First-principles data

- 2-atom niobium nucleus on the surface of monolayer MoS2, lowest-energy structure found, unreacted with the surface: rev-vdW-DF2 (remark: the same calculation in r2SCAN+rVV10 missed its lab check; the program warned about an electronic state) cohesive energy per atom of the adsorbed cluster, including its bonding to the surface, vs. free atoms (positive = bound) 4.19 eV
- cluster of 6 Cu atoms on Si(100)-(2×1) whose dimers each bear one OH group and one H atom, with the OH groups confined to one side of the row, lowest-energy structure found, unreacted with the surface: HSE06+D3(BJ)//r2SCAN+rVV10 (remark: the same calculation in r2SCAN+rVV10 missed its lab check; an atom lies within the surface; rests on an intact structure that is metastable against reacting with the surface) cohesive energy per atom of the adsorbed cluster, including its bonding to the surface, vs. free atoms (positive = bound) 2.46 eV, fragmentation energy, N → 4 + 2 atoms, both fragments adsorbed 1.03 eV
- cluster of 3 platinum atoms on a bare (10-10)-oriented wurtzite ZnO substrate, lowest-energy structure found, unreacted with the surface: rev-vdW-DF2 (remark: the same calculation in r2SCAN+rVV10 missed its lab check; rests on an intact structure that is metastable against reacting with the surface; the program warned about an electronic state; the flat form isn't level) cohesive energy per atom of the adsorbed cluster, including its bonding to the surface, vs. free atoms (positive = bound) 4.05 eV
- supported Mn_5 cluster on bare c-TaN(100) with a distorted substrate, lowest-energy structure found, unreacted with the surface: r2SCAN+rVV10 (remark: this method missed its lab check; the slab's magnetism may be an artefact; a soft, vacancy-free slab, unlike the real crystal) cohesive energy per atom of the adsorbed cluster, including its bonding to the surface, vs. free atoms (positive = bound) 2.80 eV
- Nb_2 on 2D hexagonal BN (monolayer), lowest-energy structure found, unreacted with the surface: PBEsol (remark: the same calculation in r2SCAN+rVV10 missed its lab check; the program warned about an electronic state) cohesive energy per atom of the adsorbed cluster, including its bonding to the surface, vs. free atoms (positive = bound) 3.39 eV
- Sn3 cluster adsorbed on clean AlN(10-10), lowest-energy structure found, unreacted with the surface: rev-vdW-DF2 (remark: the same calculation in r2SCAN+rVV10 missed its lab check; the program warned about an electronic state) cohesive energy per atom of the adsorbed cluster, including its bonding to the surface, vs. free atoms (positive = bound) 3.30 eV
- 2-atom tin nucleus on the clean α-Al2O3(0001) surface, lowest-energy structure found, unreacted with the surface: rev-vdW-DF2 (remark: the same calculation in r2SCAN+rVV10 missed its lab check; the program warned about an electronic state) cohesive energy per atom of the adsorbed cluster, including its bonding to the surface, vs. free atoms (positive = bound) 2.47 eV
- a 2-atom Pt cluster on bare MgO(100), lowest form found, unreacted with the surface: rev-vdW-DF2 (remark: the same calculation in r2SCAN+rVV10 missed its lab check; the program warned about an electronic state) cohesive energy per atom of the adsorbed cluster, including its bonding to the surface, vs. free atoms (positive = bound) 3.07 eV
- Ir_2 cluster on β-Si3N4(10-10) with 4.5 NH2 and 4.5 NH groups per nm², lowest-energy structure found, unreacted with the surface: HSE06+D3(BJ)//r2SCAN+rVV10 (remark: the same calculation in r2SCAN+rVV10 missed its lab check; a lower flat form between the capping groups may have been missed; rests on an intact structure that is metastable against reacting with the surface) cohesive energy per atom of the adsorbed cluster, including its bonding to the surface, vs. free atoms (positive = bound) 3.21 eV
- a 2-atom Sn cluster on Ru(0001), lowest form found, unreacted with the surface: PBEsol (remark: the same calculation in r2SCAN+rVV10 missed its lab check; the program warned about an electronic state) cohesive energy per atom of the adsorbed cluster, including its bonding to the surface, vs. free atoms (positive = bound) 4.87 eV
- Ru_2 cluster on the clean m-HfO2(-111) surface, lowest-energy structure found, unreacted with the surface: HSE06+D3(BJ)//r2SCAN+rVV10 (remark: the same calculation in r2SCAN+rVV10 missed its lab check; the program warned about an electronic state) cohesive energy per atom of the adsorbed cluster, including its bonding to the surface, vs. free atoms (positive = bound) 2.94 eV
- a 6-atom Re cluster on monolayer WSe2, lowest form found, unreacted with the surface: HSE06+D3(BJ)//r2SCAN+rVV10 (remark: the same calculation in r2SCAN+rVV10 missed its lab check) cohesive energy per atom of the adsorbed cluster, including its bonding to the surface, vs. free atoms (positive = bound) 4.12 eV
- manganese cluster (n = 5) on a bare TiN(111) substrate with an titanium-terminated surface, lowest-energy structure found, unreacted with the surface: RPBE (remark: the same calculation in r2SCAN+rVV10 missed its lab check; the slab's magnetism may be an artefact) cohesive energy per atom of the adsorbed cluster, including its bonding to the surface, vs. free atoms (positive = bound) 2.93 eV, fragmentation energy, N → 3 + 2 atoms, both fragments adsorbed 0.31 eV
- Pt_2 on ML 1T-HfS2, energetically lowest form found, including reactive binding to the surface: PBEsol (remark: the same calculation in r2SCAN+rVV10 missed its lab check; it reacts with the surface, and a lower structure may well be missing; the program warned about an electronic state) cohesive energy per atom of the adsorbed cluster, including its bonding to the surface, vs. free atoms (positive = bound) 5.40 eV
- Cu_n cluster (n = 6) on silylated α-cristobalite SiO2(101) (OSiMe3 coverage 2.4 nm⁻², OH coverage 2.4 nm⁻²), lowest-energy structure found, unreacted with the surface: HSE06+D3(BJ)//r2SCAN+rVV10 (remark: the same calculation in r2SCAN+rVV10 missed its lab check; may include a change of the surface itself; an atom lies within the surface) cohesive energy per atom of the adsorbed cluster, including its bonding to the surface, vs. free atoms (positive = bound) 1.98 eV, fragmentation energy, N → 4 + 2 atoms, both fragments adsorbed 1.56 eV
- W2 supported on 4H-SiC(0001) with one H bonded to every surface Si atom, energetically lowest form found, including reactive binding to the surface: HSE06+D3(BJ)//r2SCAN+rVV10 (remark: the same calculation in r2SCAN+rVV10 missed its lab check; it reacts with the surface, and a lower structure may well be missing) cohesive energy per atom of the adsorbed cluster, including its bonding to the surface, vs. free atoms (positive = bound) 4.38 eV